Computed values

* Co3Pt2Ni3 [R-3m]: r²SCAN formation energy from the elements -0.01 eV per atom
* Mo2RuNiSi2 [F-43m]: MACE-MPA-0 (machine-learned potential) formation energy from the elements -0.08 eV per atom
* ordered In0.4Al0.6As0.8Sb0.2 [Imm2]: r²SCAN formation energy from the elements -0.45 eV per atom
* Ni3Ag6Sn2Bi [P3m1]: r²SCAN formation energy from the elements 0.13 eV per atom
* Mg2PbHg4Se7 [R3m]: LDA (remark: doubtful: it includes the strain energy of another functional's geometry) formation energy from the elements -0.49 eV per atom
* Ti2ZrSe2Te4 [P3m1]: r2SCAN+rVV10 formation energy from the elements -0.88 eV per atom
* SnSi4CGe4 [I-4m2]: r²SCAN formation energy from the elements 0.28 eV per atom
* Cs2TaOBr5 [I4mm]: HSE06 formation energy from the elements -1.80 eV per atom